Calculated properties

Ga3OSr6 (Cmc21) was studied in r²SCAN, where its total magnetic moment per atom equals 0.0 μ_B/atom.
Mn8ZnZr3 (P3m1) was studied in r²SCAN, where its total magnetic moment per atom equals 0.0 μ_B/atom.
Bi8In3LuNb4O28 (P2/m) was studied in HSE06, where its total magnetic moment per atom equals 0.0 μ_B/atom.
LaCr8Ti7F48 (R-3) was studied in r2SCAN+U (remark: the magnetic order is undecided), where its total magnetic moment per atom equals 0.5 μ_B/atom.